Crystal	System	Method	Remark	d(Si–Br) between the attacked atom and the Br from the molecule [angstrom]
amorphous hydrogenated silicon carbonitride (a-SiCN:H) containing 21 at.% hydrogen (Si46N32C26H28 model)	reaction Si-H + HBr → Si-Br + H2 of one molecule with one Si-H bond, at one 1.49 Å bond picked for a low product, with the attacked Si bonded to 1 H, 2 N and 1 C, and the leaving H to 1 Si, in the product	r2SCAN+rVV10	the glass is a bond-switching model	2.24